| Crystal | Symmetry | Case | Theory | Remark | Result | measured |
|---|---|---|---|---|---|---|
| CdSiF<sub>6</sub> | Fm-3m | - | SevenNet-0 (machine-learned potential) | - | bulk modulus 80 GPa | - |
| PtHf<sub>2</sub>Se<sub>4</sub>Te<sub>2</sub> | P3m1 | - | rVV10 | - | volume 26.6 Å³/atom | - |
| TaZrSe<sub>3</sub>Te | P3m1 | at 4 GPa | rVV10 | - | density of states within about 0.2 eV of the Fermi level 0.799 states/eV per atom | - |
| SnAuV<sub>4</sub>C<sub>2</sub> | P-6m2 | - | r²SCAN | - | formation energy -0.43 eV/atom | - |
| Mo<sub>5</sub>Ta<sub>4</sub> | P-3m1 | - | EAM (force field) | - | lowest optical phonon at the zone centre (negative if imaginary) 91.50 cm⁻¹ | - |
| RbB<sub>3</sub>S<sub>5</sub> | P1 | - | HISS+SOC | - | calculated band gap 4.05 eV | - |
| V<sub>2</sub>HfC<sub>2</sub>N | P3m1 | - | PET-OMat-S (machine-learned potential) | - | shear modulus (Hill average) 160.3 GPa; Young's modulus (Hill average) 396.0 GPa; elastic constant C11 455.5 GPa; elastic constant C12 143.1 GPa; elastic constant C13 147.1 GPa; elastic constant C33 456.4 GPa | - |
| CdKSb | P4/nmm | - | r²SCAN | doubtful: it includes the strain energy of another functional's geometry | formation energy -0.52 eV/atom | - |
| CoSn2 | I4/mcm | -1.5% uniaxial strain along [110] | HSE06 | without LO-TO splitting | highest zone-center phonon 237 cm-1 | - |
| W<sub>2</sub>VCN<sub>2</sub> | C2 | at 15 GPa | rMGGAC | doubtful: the run may have ended in a false, metastable or unconverged electronic or spin state | density of states within about 0.2 eV of the Fermi level 0.348 states/eV per atom | - |
| Zn<sub>2</sub>MgS<sub>3</sub> | P3m1 | at 2 GPa | PET-OMAD-S (machine-learned potential) | - | mean lattice thermal conductivity at 300 K 17.53 W/(m K); lattice thermal conductivity across the c axis at 300 K 19.35 W/(m K); lattice thermal conductivity along the c axis at 300 K 13.88 W/(m K); mean lattice thermal conductivity at 300 K with a single isotope of each element 18.38 W/(m K) | - |
| Pt<sub>5</sub>Pd | C2/m | - | PBEsol | - | density of states within about 0.2 eV of the Fermi level 1.764 states/eV per atom | - |
| Ta | Im-3m | +6.75% shear strain between [110] and [001] | LDA | - | density of states within about 0.2 eV of the Fermi level 1.363 states/eV per atom; mean Fermi velocity 5.986 10⁵ m/s; Drude plasma energy (mean over directions) 9.417 eV; resistivity times mean free path, ρλ (mean over directions) 3.913 10⁻¹⁶ Ω m²; energy relative to the unstrained cell 18.25 meV/atom; shear stress 4.412 GPa | unstrained Ta (Im-3m): plasma energy = 6.2 eV |
| Sc<sub>4</sub>PSe<sub>3</sub> | Pm-3m | +2% biaxial strain in the (111) plane | HSE06 | - | volume 20.1 Å³/atom | - |
| FeB-type HfSi | Pnma | - | PBEsol | - | formation energy -0.90 eV/atom | formation enthalpy = -142 kJ/mol (298 K) |
| AlPO<sub>4</sub> | Cmcm | - | PBEsol | - | lowest optical phonon at the zone centre (negative if imaginary) 220.4 cm⁻¹; mean lattice thermal conductivity at 300 K 17.43 W/(m K); mean lattice thermal conductivity at 300 K with a single isotope of each element 17.45 W/(m K) | - |